Computed values

r²SCAN+rVV10 gives an antiparallel bilayer of Bi2SeTe2 with its upper layer shifted 1/6 of the cell's long diagonal from AbCaB BaCbA stacking (sites lettered from the bottom, anions in capitals, AbCaB CbAcB is at 1/3) (remark: not checked against measurements) an energy relative to AbCaB CbAcB stacking of 76.80 meV per unit cell, an interlayer spacing d (between the facing atomic planes) of 3.687 Å and an electrostatic potential step Δφ across the slab (vacuum above minus below) of 5.3 mV.